Simulation summary

NiAs-type CuSn / DFT-r2SCAN / superconducting temperature at other mu star (0.10): 0.19 K / superconducting temperature at other mu star (0.16): 0.00 K
α-Ti / DFT-r2SCAN / superconducting temperature at other mu star (0.10): 3.3 K / superconducting temperature at other mu star (0.16): 1.3 K
LaZr2Pd9 (P4/mmm) / DFT-r2SCAN / superconducting temperature at other mu star (0.10): 0.00 K / superconducting temperature at other mu star (0.16): 0.00 K
LaIrP (I41md) / PBEsol+SOC / superconducting temperature at other mu star (0.10): 8.5 K / superconducting temperature at other mu star (0.16): 5.4 K
NbTe<sub>3</sub> (Cmcm) / DFT-r2SCAN / superconducting temperature at other mu star (0.10): 1.3 K / superconducting temperature at other mu star (0.16): 0.39 K
Ta<sub>2</sub>CrB<sub>2</sub> (P4/mbm) / PBEsol+SOC / superconducting temperature at other mu star (0.10): 0.00 K / superconducting temperature at other mu star (0.16): 0.00 K
CaNiRuB<sub>2</sub> (I-4m2) / DFT-r2SCAN / superconducting temperature at other mu star (0.10): 0.00 K / superconducting temperature at other mu star (0.16): 0.00 K
Nb<sub>5</sub>B<sub>6</sub> (Cmmm) / DFT-r2SCAN / superconducting temperature at other mu star (0.10): 0.42 K / superconducting temperature at other mu star (0.16): 0.00 K
LuAu<sub>4</sub> (I4/m) / DFT-r2SCAN / superconducting temperature at other mu star (0.10): 0.00 K / superconducting temperature at other mu star (0.16): 0.00 K
ZrNiAl-type LaPdSn / PBEsol+SOC / superconducting temperature at other mu star (0.10): 0.00 K / superconducting temperature at other mu star (0.16): 0.00 K
Ti<sub>2</sub>GeN (P6<sub>3</sub>/mmc) / DFT-r2SCAN / superconducting temperature at other mu star (0.10): 2.4 K / superconducting temperature at other mu star (0.16): 0.58 K
LiCaSn (P-6m2) / PBEsol+SOC / superconducting temperature at other mu star (0.10): 0.00 K / superconducting temperature at other mu star (0.16): 0.00 K
AuCu3-type ScIn<sub>3</sub> / DFT-r2SCAN / superconducting temperature at other mu star (0.10): 2.4 K / superconducting temperature at other mu star (0.16): 0.87 K
ThPtIn (P-62m) / PBEsol+SOC / superconducting temperature at other mu star (0.10): 0.26 K / superconducting temperature at other mu star (0.16): 0.00 K
Pd<sub>16</sub>S<sub>7</sub> (I-43m) / DFT-r2SCAN / superconducting temperature at other mu star (0.10): 2.6 K / superconducting temperature at other mu star (0.16): 1.1 K
Hf3C2N (Immm) / DFT-r2SCAN / superconducting temperature at other mu star (0.10): 0.71 K / superconducting temperature at other mu star (0.16): 0.00 K